Ta4Yb2C5 [P-3m1] was studied in r2SCAN, where its volume equals 13.3 Å³/atom.

Within r2SCAN, Sc3N2H3 [R-3m] is found to have a volume of 8.9 Å³/atom.

SnAs2O7 [C2] was studied in r2SCAN, where its volume equals 13.3 Å³/atom.

Within r2SCAN, Ca2SrSiO5 [I4/mcm] is found to have a volume of 12.7 Å³/atom.

Within r2SCAN, Al3Co4Si [P4/mmm] is found to have a volume of 11.1 Å³/atom.

VGaNa4N4 [I222] was studied in r2SCAN, where its volume equals 13.5 Å³/atom.

Within HSE06, Ga8Al7BiAs16 [I-42m] is found to have a volume of 23.7 Å³/atom.

Within r2SCAN+rVV10, ZnHg2MgSe4 [I-42m] is found to have a volume of 26.5 Å³/atom.

AgBi2Te4 [R-3m] was studied in r2SCAN+rVV10, where its volume equals 31.4 Å³/atom.

TaZrS4 [Pmc2_1] was studied in rev-vdW-DF2, where its volume equals 21.0 Å³/atom.

Within r2SCAN+rVV10, Ba3Pb2O3 [P4/nmm] is found to have a volume of 23.4 Å³/atom.

Within r2SCAN, Ga2ZnS4 [Fd-3m] is found to have a volume of 18.6 Å³/atom.

Within r2SCAN+U, FeRbAs2O7 [P2_1/c] is found to have a volume of 15.1 Å³/atom.

Within r2SCAN, ZrAgRbS3 [Cmcm] is found to have a volume of 24.2 Å³/atom.

Within vdW-DF-cx, Bi2SeS2 [Pnma] is found to have a volume of 25.4 Å³/atom.

GaPt2YSi [P4/nmm] was studied in r2SCAN, where its volume equals 17.7 Å³/atom.

NiSnF8 [P-1] was studied in r2SCAN+rVV10, where its volume equals 12.1 Å³/atom.

YIrO5 [C2/c] was studied in r2SCAN, where its volume equals 13.9 Å³/atom.

OsIrSiP7 [P21] was studied in r2SCAN, where its volume equals 16.0 Å³/atom.

NiAg71Al8 [Pm] was studied in r2SCAN, where its volume equals 16.9 Å³/atom.

Ag3Po2 [Immm] was studied in r2SCAN, where its volume equals 25.4 Å³/atom.

Sr2BeSiF2 [P63/mmc] was studied in r2SCAN+rVV10, where its volume equals 18.7 Å³/atom.

Within r2SCAN, ScCu4Au [F-43m] is found to have a volume of 13.8 Å³/atom.

Within r2SCAN+rVV10, MgCs2Te2 [P4_2/mnm] is found to have a volume of 54.9 Å³/atom.